Calculated properties

With transition-state theory on rev-vdW-DF2//r2SCAN+rVV10 (no better than guessing on published processes), we obtain for the initial uptake of tris(acetylacetonato)ruthenium with no inhibitor on disordered RuO2 layer on Ru(0001), with 3.8 OH per nm² (a model of ruthenium's native oxide) versus amorphous Si3N4 with 4.3 NH2 and 4.3 NH per nm² (precursor at 10 Pa) (remark: this method missed its lab check on sticking probabilities; first steps on ideal surfaces, not a film's selectivity; one patch of a glass that a learned potential made; the slab has a lower form; this approach missed its lab check on selectivity; uptake on oxidised Ru may be too low) a log10 of the uptake rate on oxidised Ru over that on Si3N4 (150 °C) of 9.1, a log10 of the uptake rate on oxidised Ru over that on Si3N4 (250 °C) of 7.2 and a log10 of the uptake rate on oxidised Ru over that on Si3N4 (350 °C) of 6.0.